formula  symmetry  system  method  density of states within about 0.2 eV of the Fermi level [states/eV per atom]
(11-20) trigonal NbZr2CN2 surface  P-3m1, trigonal  slab thickness = 9.6 Å  optB88-vdW  0.357